- c-boron nitride: PET-MAD-S 1.6 (machine-learned potential) (remark: doubtful: it includes the strain energy of another functional's geometry) E$_{form}$ -1.36 eV per atom; vs experiment: formation enthalpy -266.1 kJ/mol (cubic (c-BN), 298 K)
- Ag$_3$CuIn$_8$ (C222): r²SCAN E$_{form}$ -0.04 eV per atom
- Au$_5$Ag$_6$Sb$_3$ (P3m1): GGA-PBEsol E$_{form}$ 0.13 eV per atom
- Ni$_4$Ta$_2$O$_9$ (P$\bar{3}$c1): PBE+U E$_{form}$ -2.23 eV per atom
- ScSbSeTe$_2$, isolated sheet: PET-OMAD-S (machine-learned potential) E$_{form}$ -0.72 eV per atom
- HfZrC$_2$ (Imma): RPBE (remark: doubtful: it includes the strain energy of another functional's geometry) E$_{form}$ -0.94 eV per atom
- GaSbO4 (P3121): LDA (remark: doubtful: it includes the strain energy of another functional's geometry) E$_{form}$ -1.42 eV per atom
- GaAlPSb (Pmm2): MACE-MPA-0 (machine-learned potential) E$_{form}$ -0.29 eV per atom
- In$_4$PSb$_3$ (P$\bar{4}$m2): SevenNet-l3i5 (machine-learned potential) E$_{form}$ -0.13 eV per atom
- SrLuAl4Ge4 (P2/m): GGA-PBEsol (remark: doubtful: it includes the strain energy of another functional's geometry) E$_{form}$ -0.38 eV per atom
- Ta$_2$Mo$_2$O$_{11}$ (R$\bar{3}$m): r2SCAN+D3(BJ)-ATM (remark: doubtful: it includes the strain energy of another functional's geometry) E$_{form}$ -2.56 eV per atom
- MoReSe4 (R3m): rev-vdW-DF2 E$_{form}$ -0.38 eV per atom
- Co$_3$PdSi$_4$ (R3): GGA-PBE (remark: doubtful: it includes the strain energy of another functional's geometry) E$_{form}$ -0.47 eV per atom
- InCrO$_3$ (R3c): vdW-DF2 (remark: doubtful: it includes the strain energy of another functional's geometry) E$_{form}$ -1.90 eV per atom
- LiCl (I4/mmm): rev-vdW-DF2 E$_{form}$ -1.94 eV per atom; vs experiment: LiCl (Fm-3m): formation enthalpy -408.6 kJ/mol (298 K)
- Er$_3$FeSi$_3$ (C2/m): GGA-PBE E$_{form}$ -0.75 eV per atom
- SnSb$_2$S$_2$Te$_2$ (I$\bar{4}$m2): SCAN (remark: doubtful: it includes the strain energy of another functional's geometry) E$_{form}$ -0.04 eV per atom
- Pt$_2$TiSi (Pmc2$_1$): GGA-PBE E$_{form}$ -0.80 eV per atom
- cubic double perovskite cesium silver antimony iodide: LAK E$_{form}$ -1.12 eV per atom
- Pb$_2$SSe (R$\bar{3}$m): GGA-PBE E$_{form}$ -0.55 eV per atom
- dibarium nitride (R$\bar{3}$m): GGA-PBEsol (remark: doubtful) E$_{form}$ -0.53 eV per atom
- stishovite (SiO2) (P42/mnm): GGA-PBEsol (remark: doubtful: it includes the strain energy of another functional's geometry) E$_{form}$ -2.80 eV per atom; vs experiment: formation enthalpy -874.4 kJ/mol, or -3.0207 eV/atom (stishovite, 298 K)
- Hf$_2$Ti$_2$VN$_5$ (Imm2): vdW-DF (remark: doubtful: it includes the strain energy of another functional's geometry) E$_{form}$ -1.73 eV per atom
- TaNbP$_2$ (Imm2), Imm2 site ordering, fraction of unlike pairs = 33%: GGA-PBEsol E$_{form}$ -1.06 eV per atom